Calculated properties

## hexagonal ZrNi2Hg3 in P6/mmm
r2SCAN+rVV10 results
N(E) within ~0.2 eV of E_F: 0.669 states/eV per atom

## trigonal Hf3S3Se2Te in P3m1
r2SCAN results
N(E) within ~0.2 eV of E_F: 0.183 states/eV per atom

## Ga3B2P3Sb2 in R3m, +1% biaxial strain in the (0001) plane, other dimensions held
r2SCAN results
N(E) within ~0.2 eV of E_F: 0.096 states/eV per atom
strain energy per atom: 2.277 meV/atom
mean biaxial stress (tension positive): 1.865 GPa

## hexagonal MgHf4InN2 in P-6m2
LDA results
N(E) within ~0.2 eV of E_F: 0.415 states/eV per atom

## 2H-gold, +1% uniaxial strain along [11-20]
r2SCAN+D3(BJ) results
N(E) within ~0.2 eV of E_F: 0.277 states/eV per atom
mean Fermi velocity ⟨v_F⟩: 13.97 10⁵ m/s

## tetragonal Sc2HfCdC in P4/mmm
PBEsol results
N(E) within ~0.2 eV of E_F: 0.717 states/eV per atom
G_Hill: 86.67 GPa
Hill Young's modulus E_H: 208.7 GPa
C11: 223.1 GPa
C12: 54.00 GPa
C13: 57.25 GPa

## tetragonal CrFePt2 in I-4m2
r2SCAN results
N(E) within ~0.2 eV of E_F: 0.686 states/eV per atom
mean Fermi velocity ⟨v_F⟩: 3.168 10⁵ m/s
spin polarization ratio near the Fermi energy: -60.86 %
maximum local spin moment: 3.340 Bohr magnetons

## B2 ruthenium monoaluminide, -1.2% uniaxial strain along [001]
rev-vdW-DF2 results
N(E) within ~0.2 eV of E_F: 0.793 states/eV per atom
mean Fermi velocity ⟨v_F⟩: 5.562 10⁵ m/s
direction-averaged ω_p: 7.839 eV
ω_p (basal plane): 7.821 eV
Drude ħω_p (c-axis component): 7.876 eV
(ρλ)_avg over directions: 5.519 10⁻¹⁶ Ω m²